Computed values

compound  space group  system  functional  result
Zn16PdY2  #160  -  r2SCAN  D_calc 7.52 g/cm^3; energy above the convex hull of competing phases 0 meV per atom; cohesive energy per atom 2.22 eV/atom; Fermi-level density of states 0.33 per eV per atom
ScAsS  #62  -  r2SCAN  G 61 GPa; elastic modulus (E) 151 GPa
Zr3Ba8Sb4O24  #164  carriers: electrons  HSE06  HSE06 electron effective mass along the lightest direction 0.52 m_e; assured HSE06 electron DOS effective mass 2.11 m_e; electron complexity factor (HSE06) 4.4; assured electron complexity factor (HSE06) 4.4; HSE06 minimum direct CB1–CB2 splitting near the CBM 0.68 eV; minimum direct CB1–CB2 splitting near the CBM (HSE06, up to 5 eV) 0.68 eV
ordered Ge0.125Si0.875O2  #152  -  HSE06  theoretical Eg^SOC 7.24 eV; D_calc 2.76 g/cm^3; energy above the convex hull of competing phases 15 meV per atom